Computed values

[DFT (r2SCAN)] zeta-Nb₂O₅: specific heat capacity at 300 K = 0.492 J/(g K)
[DFT (r2SCAN)] Er2Si2O7 in C2/m: Er a-axis RMS displacement at 298 K = 0.061 angstrom, root-mean-square displacement of erbium atoms along b at 298 K = 0.063 angstrom, root-mean-square displacement of erbium along the c axis at 298 K = 0.073 angstrom, Si a-axis RMS displacement at 298 K = 0.059 angstrom, root-mean-square displacement of silicon atoms along b at 298 K = 0.069 angstrom, root-mean-square displacement of silicon along the c axis at 298 K = 0.060 angstrom
[DFT (r2SCAN)] Al₄B₆O₁₅ in No. 146, calculated at 600 K: a-axis lattice thermal conductivity = 4.8 W/(m·K), lattice contribution to the b-axis thermal conductivity = 4.8 W/(m·K), phonon thermal conductivity parallel to c = 10 W/(m·K)
[PBEsol with spin–orbit coupling] NiAs-type NiBi in P63/mmc: plasma frequency along the a axis = 5.9 eV, ħω_p,c = 5.2 eV
[DFT (r2SCAN)] LaSi₃N₅ in No. 19, calculated at 300 K: median mean free path of heat-carrying phonons = 150 nm, median speed of heat-carrying phonons = 3.5 km s⁻¹, κ-weighted median phonon relaxation time = 34 ps
[r²SCAN with spin–orbit coupling] α-HgI2 in P42/nmc: Seebeck coefficient S (undoped, DOS scattering, 600 K) = -980 μV K⁻¹, Seebeck coefficient S (undoped, DOS scattering, 900 K) = -677 μV K⁻¹
[HSE06 with spin–orbit coupling] GeO in No. 29, conduction-band electrons: Seebeck coefficient α for a doping density of 1e+18/cm³ at 900 K = -776 μV K⁻¹, Seebeck coefficient α for a doping density of 1e+19/cm³ at 900 K = -578 μV K⁻¹, Seebeck coefficient α for a doping density of 1e+20/cm³ at 900 K = -381 μV K⁻¹, Seebeck coefficient α for a doping density of 1e+21/cm³ at 900 K = -195 μV K⁻¹
[r²SCAN+U and HSE06] Ga2AlCrO6 in R3: ion-clamped dielectric constant = 3.94, ionic dielectric constant = 8.12, refraction index = 1.99, optical anisotropy Δn = 0.025, sub-gap reflectivity R = 0.109, high-frequency polarizability α_∞ = 11.1 Å³ per formula unit